Simulation summary

PBEsol on HSE06 geometries gives W on Ti's site in rutile TiO2 [P42/mnm] (charge +1, spin 1/2, about D2h symmetry, nucleus: O with 1 W at 1.92 Å and 2 Ti at 2.05 Å, 1.92 Å from the atom with the most spin, mean of 2 alike) an isotropic ¹⁷O hyperfine coupling a of 0.98 MHz, an axial ¹⁷O hyperfine coupling b (A∥ = a + 2b) of 0.74 MHz, a quadrupole coupling eQVzz/h of ¹⁷O of 0.89 MHz and a net spin on the atom (in its Voronoi cell) of -0.003 electrons.